tetragonal TiW2MnFe5Al3 (110) surface (space group I-4m2), NM calculation; r²SCAN (remark: may be polar); surface energy per unit area: 3.84 J/m²
tetragonal ordered In0.25Al0.75Sb (110) surface (space group I-42m); r2SCAN+rVV10; surface energy per unit area: 0.70 J/m²
cubic Ti3Os2SnO (100) surface (space group Fd-3m); r²SCAN; surface energy per unit area: 1.82 J/m²
hexagonal Zr2W3Re (21-30) surface (space group P6_3/mmc); r²SCAN; surface energy per unit area: 3.13 J/m²
MgAl4O2N4H2 (space group P-3m1), (0001) surface; r2SCAN+rVV10; surface energy per unit area: 0.19 J/m²
orthorhombic sulphuryl fluoride (101) surface (space group Fmm2); r2SCAN+rVV10; surface energy per unit area: 0.15 J/m²
orthorhombic ordered Cd0.25Zn0.75S (230) surface (space group Pmn2_1); r2SCAN+rVV10; surface energy per unit area: 0.61 J/m²
cubic Rb8PdI6 (221) surface (space group Pm-3m); r2SCAN+rVV10; surface energy per unit area: 0.21 J/m²
tetragonal AuReN2 (100) surface (space group P4_2/mmc); r²SCAN; surface energy per unit area: 0.44 J/m²
monoclinic Ga4Al2O9 (100) surface (space group C2/m); r²SCAN; surface energy per unit area: 0.71 J/m²
rhombohedral ScTi2GeN2 (10-11) surface (space group R-3m); r²SCAN; surface energy per unit area: 1.76 J/m²
cubic copper tantalum telluride (311) surface (space group P-43m); r²SCAN (remark: may be polar); surface energy per unit area: 0.55 J/m²
LuPt5Si (space group P4/mmm), (112) surface; r²SCAN; surface energy per unit area: 1.84 J/m²
orthorhombic La11Al12O35 (211) surface (space group Amm2); r²SCAN; surface energy per unit area: 1.47 J/m²
triclinic FeW4(N3)23NBr (010) surface (space group P1); r2SCAN+rVV10; surface energy per unit area: 0.09 J/m²
L12 VRh3 (111) surface; r²SCAN; surface energy per unit area: 2.47 J/m²
orthorhombic HTeO3 (100) surface (space group Pna2_1); r2SCAN+D4; surface energy per unit area: 0.32 J/m²
tetragonal Ag4Mg14InSbTe20 (100) surface (space group I-4); r2SCAN+rVV10; surface energy per unit area: 0.45 J/m²
orthorhombic ordered ScHf0.75Zr0.25Fe4 (021) surface (space group Cmm2); r²SCAN; surface energy per unit area: 2.52 J/m²
triclinic Sr4HfIr2TaO12 (110) surface (space group P-1); r²SCAN; surface energy per unit area: 1.40 J/m²
hexagonal RbCuAu4 (10-11) surface (space group P-6m2); r²SCAN; surface energy per unit area: 0.70 J/m²
orthorhombic HfMnSi (201) surface (space group Pnma); r²SCAN; surface energy per unit area: 2.37 J/m²
Cs2AuF (space group Pnma), (210) surface; r2SCAN+rVV10; surface energy per unit area: 0.24 J/m²
monoclinic Mo3NiPt2 (31-1) surface (space group P2_1/m), NM calculation; r²SCAN; surface energy per unit area: 2.68 J/m²
cubic BaTcO3 (210) surface (space group Pm-3m); r²SCAN; surface energy per unit area: 1.54 J/m²
rhombohedral BiSc(BO3)2 (10-14) surface (space group R-3); r²SCAN; surface energy per unit area: 0.63 J/m²
MgCu2-type ZrW2 (211) surface; r²SCAN; surface energy per unit area: 3.26 J/m²
Nb3Au2 (space group I4/mmm), (001) surface; r2SCAN+rVV10; surface energy per unit area: 1.97 J/m²
tetragonal Er5Pd2Cu2 (001) surface (space group I4/mmm); r²SCAN; surface energy per unit area: 0.95 J/m²
rhombohedral Al3Si2C2N3 (11-20) surface (space group R3m); r²SCAN; surface energy per unit area: 2.67 J/m²
SrTa2N2 (space group R-3m), (0001) surface; r²SCAN; surface energy per unit area: 1.00 J/m²
orthorhombic lead hafnate (001) surface (space group Pbam); r²SCAN; surface energy per unit area: 0.88 J/m²